DFT results

With PBEsol on r2SCAN+rVV10 geometries, we obtain for a freestanding (001)-oriented tetragonal Hf₀.₅Zr₀.₅O₂ (P42/nmc) thin film with a thickness of 6 cation layers (1 O replaced (2 F for each) per 26 Å² surface cell per side, layer-by-layer Hf/Zr ordering, indices of the 3.6 × 3.6 × 5.2 Å bulk cell) (remark: not checked against measurements; the film left that phase as it relaxed, and what it became depends on the search; the bare film is only metastable) a substitution energy per O replaced with 2 F, relative to the clean slab, with HF as reactant and H₂O as by-product (negative if exothermic) of -2.714 eV.